Sc2In2AlGaN6 (Cm) by DFT (PBE) (remark: doubtful: it includes the strain energy of another functional's geometry) -> E_mix (ref. ScInAlN₃ and ScInGaN₃, both Cm) 4.251 meV per atom